Task: estimate the rev-vdW-DF2 result for the decomposition of AlH(CH3)2* to AlH(CH3)* + CH3* on hfac-covered Al-terminated θ-CuAl2(001) at 2.2 hfac/nm² (1.83 nm² cell, hfac: hexafluoroacetylacetonate) (remark: counts from the reactant's rearranged layer; the search may have missed a lower arrangement of the layer).
Answer: aluminum-carbon distance in the activated complex (bond being broken) 2.74 Å, magnitude of the imaginary frequency at the transition state in the rigid-slab approximation 37 cm^-1 and ΔZPE‡ (forward) 0.00 eV

Task: estimate the rev-vdW-DF2 result for Al(C2H5)3* → Al(C2H5)2* + C2H5* on the (110) face of IrAl, Al/Ir-terminated, with 2.9 PF3 nm⁻² preadsorbed (supercell area of 1.02 nm²) (remark: the barrier may be far too high, as the path may not begin at the reactant's lowest pose; the saddle has no imaginary mode on a rigid slab).
Answer: aluminum-carbon distance in the activated complex (bond being broken) 2.11 Å, q_Bader(ads) at the TS 0.27 e and ΔZPE‡ (forward) -0.03 eV